Calculated properties

the gas-phase ligand exchange Hf(N(CH3)2)4 + SiH2Cl2 → Hf(N(CH3)2)3Cl + SiH2ClN(CH3)2 | transition-state theory with Eckart tunneling on ωB97M-V//ωB97X-D3(BJ) (remark: not checked against measurements; a far lower saddle may exist; overstated, as the saddle lies below the reactants) | log10 of the high-pressure-limit rate constant (cm³ molecule⁻¹ s⁻¹) at 100 °C: -10.7 | log10 of the high-pressure-limit rate constant (cm³ molecule⁻¹ s⁻¹) at 200 °C: -11.9 | log10 of the high-pressure-limit rate constant (cm³ molecule⁻¹ s⁻¹) at 300 °C: -12.6 | log10 of the high-pressure-limit rate constant (cm³ molecule⁻¹ s⁻¹) at 400 °C: -13.1
homogeneous gas reaction in which Mo(CH<sub>2</sub>CHCH<sub>2</sub>)<sub>4</sub> and BH<sub>3</sub> swap ligands to yield MoH(CH<sub>2</sub>CHCH<sub>2</sub>)<sub>3</sub> and BH<sub>2</sub>CH<sub>2</sub>CHCH<sub>2</sub> | transition-state theory with Eckart tunneling on PW6B95-D3(BJ)//ωB97X-D3(BJ) (remark: not checked against measurements; the pair may be trapped as a complex) | log10 of the high-pressure-limit rate constant (cm³ molecule⁻¹ s⁻¹) at 100 °C: -19.8 | log10 of the high-pressure-limit rate constant (cm³ molecule⁻¹ s⁻¹) at 200 °C: -18.4 | log10 of the high-pressure-limit rate constant (cm³ molecule⁻¹ s⁻¹) at 300 °C: -17.4 | log10 of the high-pressure-limit rate constant (cm³ molecule⁻¹ s⁻¹) at 400 °C: -16.7
the gas-phase abstraction TaF5 + GeH3 → TaF4 + GeH3F | transition-state theory with Eckart tunneling on CCSD(T)//ωB97X-D3(BJ) (remark: not checked against measurements; strong spin-orbit coupling is left out; its basis overbinds saddles with such heavy atoms, so the barrier is probably too low) | log10 of the high-pressure-limit rate constant (cm³ molecule⁻¹ s⁻¹) at 100 °C: -20.6 | log10 of the high-pressure-limit rate constant (cm³ molecule⁻¹ s⁻¹) at 200 °C: -19.1 | log10 of the high-pressure-limit rate constant (cm³ molecule⁻¹ s⁻¹) at 300 °C: -18.0 | log10 of the high-pressure-limit rate constant (cm³ molecule⁻¹ s⁻¹) at 400 °C: -17.3
gas-phase reaction of Rh(CH<sub>2</sub>CHCH<sub>2</sub>)(CO)<sub>2</sub> with HF giving the oxidative-addition product RhH(CH<sub>2</sub>CHCH<sub>2</sub>)F(CO)<sub>2</sub> | transition-state theory with Eckart tunneling on PBE0-D3(BJ)//ωB97X-D3(BJ) (remark: the same calculation in ωB97M-V missed its lab check on rates; may be far slower at low pressure) | log10 of the high-pressure-limit rate constant (cm³ molecule⁻¹ s⁻¹) at 100 °C: -34.7 | log10 of the high-pressure-limit rate constant (cm³ molecule⁻¹ s⁻¹) at 200 °C: -30.1 | log10 of the high-pressure-limit rate constant (cm³ molecule⁻¹ s⁻¹) at 300 °C: -27.1 | log10 of the high-pressure-limit rate constant (cm³ molecule⁻¹ s⁻¹) at 400 °C: -24.9
the gas-phase abstraction AlH(CH3)2 + F → AlH(CH2)(CH3) + HF | transition-state theory with Eckart tunneling on PBE0-D3(BJ)//ωB97X-D3(BJ) (remark: in ωB97M-V at 300 °C it's limited by collisions, so only an upper bound; overstated, as the saddle lies below the reactants; the pair may be trapped as a complex) | log10 of the high-pressure-limit rate constant (cm³ molecule⁻¹ s⁻¹) at 100 °C: -9.2 | log10 of the high-pressure-limit rate constant (cm³ molecule⁻¹ s⁻¹) at 200 °C: -9.2 | log10 of the high-pressure-limit rate constant (cm³ molecule⁻¹ s⁻¹) at 300 °C: -9.1 | log10 of the high-pressure-limit rate constant (cm³ molecule⁻¹ s⁻¹) at 400 °C: -9.1
protonolysis reaction TaI<sub>5</sub> + CH<sub>3</sub>CH(CH<sub>3</sub>)OH → Ta(CH<sub>3</sub>CH(CH<sub>3</sub>)O)I4 + HI in the gas phase | transition-state theory with Eckart tunneling on r²SCAN-D4//ωB97X-D3(BJ) (remark: the same calculation in ωB97M-V missed its lab check on rates; overstated, as the saddle lies below the reactants) | log10 of the high-pressure-limit rate constant (cm³ molecule⁻¹ s⁻¹) at 100 °C: -13.3 | log10 of the high-pressure-limit rate constant (cm³ molecule⁻¹ s⁻¹) at 200 °C: -13.8 | log10 of the high-pressure-limit rate constant (cm³ molecule⁻¹ s⁻¹) at 300 °C: -14.1 | log10 of the high-pressure-limit rate constant (cm³ molecule⁻¹ s⁻¹) at 400 °C: -14.3
gas-phase reaction of RhH(CO)<sub>3</sub> with Si<sub>2</sub>H<sub>6</sub> giving the oxidative-addition product RhH(SiH<sub>3</sub>)<sub>2</sub>(CO)<sub>3</sub> | transition-state theory with Eckart tunneling on PW6B95-D3(BJ)//ωB97X-D3(BJ) (remark: the same calculation in ωB97M-V missed its lab check on rates; may be far slower at low pressure) | log10 of the high-pressure-limit rate constant (cm³ molecule⁻¹ s⁻¹) at 100 °C: -17.0 | log10 of the high-pressure-limit rate constant (cm³ molecule⁻¹ s⁻¹) at 200 °C: -16.4 | log10 of the high-pressure-limit rate constant (cm³ molecule⁻¹ s⁻¹) at 300 °C: -16.1 | log10 of the high-pressure-limit rate constant (cm³ molecule⁻¹ s⁻¹) at 400 °C: -15.8
homogeneous gas reaction in which InH<sub>2</sub>F and SiH<sub>4</sub> swap ligands to yield InH<sub>3</sub> and SiH<sub>3</sub>F | transition-state theory with Eckart tunneling on ωB97M-V//ωB97X-D3(BJ) (remark: not checked against measurements; overstated, as the saddle lies below the reactants) | log10 of the high-pressure-limit rate constant (cm³ molecule⁻¹ s⁻¹) at 100 °C: -13.8 | log10 of the high-pressure-limit rate constant (cm³ molecule⁻¹ s⁻¹) at 200 °C: -13.5 | log10 of the high-pressure-limit rate constant (cm³ molecule⁻¹ s⁻¹) at 300 °C: -13.3 | log10 of the high-pressure-limit rate constant (cm³ molecule⁻¹ s⁻¹) at 400 °C: -13.2